First-principles data

hexagonal Zr$_3$Sc (No. 187), constrained to the YZr$_3$ lattice by r2SCAN -> 300 K lattice-scattering resistivity in the basal plane 81.88 μΩ cm, c-axis resistivity due to electron-phonon scattering at 300 K 137.0 μΩ cm, electron-phonon interaction constant lambda 0.560, electronic mean free path ℓ at 300 K 2.655 nm
In2Al2P3Sb (R3m), -1% biaxial strain in the (11-20) plane by HSE06 -> calculated smallest direct gap 1.185 eV, energy relative to the unstrained structure 2.249 meV/atom, direction-averaged in-plane stress σ$_{ip}$ (positive for tension) -1.443 GPa
rhombohedral Al$_2$B$_2$P$_3$Sb (No. 160) by HSE06 -> calculated bandgap energy 1.21 eV
InAl4NAs4 (R3m) by PBEsol (remark: without LO-TO splitting) -> top zone-centre optical mode 689 cm-1
rhombohedral Pt$_3$Te$_2$ (No. 155) by HISS -> electronic density of states near the Fermi level (within about 0.2 eV) 0.244 states/eV per atom
orthorhombic Mo$_5$Ti (No. 65) by PET-OMat-S (machine-learned potential) -> V/N 15.7 Å³ per atom
Cd2Hg2SeTe3 (P3m1) by r2SCAN (remark: without LO-TO splitting) -> top zone-centre optical mode 164 cm-1
orthorhombic CuCoLaCa (No. 38) by r2SCAN -> ρ 5.524 g/cc, average nearest-neighbor distance 2.697 Å, lattice constant a 3.946 Å, b lattice parameter 4.016 Å, unit-cell parameter c 11.43 Å, average nearest-neighbor distance at the 2-coordinate Co site 2.447 Å
tetragonal Ge$_4$AsP$_3$ (No. 107) by PBEsol -> lowest Γ-point phonon frequency excluding acoustic modes (imaginary reported as negative) 70.74 cm-1
alpha-KrF$_2$ by r²SCAN+rVV10 -> calculated bandgap energy 3.27 eV
orthorhombic Al$_2$CuPt$_2$Zr$_3$Mg (No. 38) by LDA -> electronic density of states near the Fermi level (within about 0.2 eV) 0.412 states/eV per atom
trigonal Cu$_9$Pd$_2$Li (No. 164) by PET-OMat-S (machine-learned potential) -> transverse sound velocity v$_t$ of the polycrystalline aggregate 2.300 km s⁻¹, Debye temperature from elastic constants 330.9 K